{"formula": "monoanion [Pb(C6H4O2)(OH)]⁻ in water solution", "case": "distorted trigonal pyramidal, singlet, ligand bound by 2 phenolic O; ligand, in any protonation state: catecholate", "xc": "ωB97M-V/SMD//B3LYP-D4 with no outer waters", "Wiberg bond order from Pb to the ligand's phenolic O": 0.44, "lead–hydroxo Wiberg bond order (WBO)": 0.54}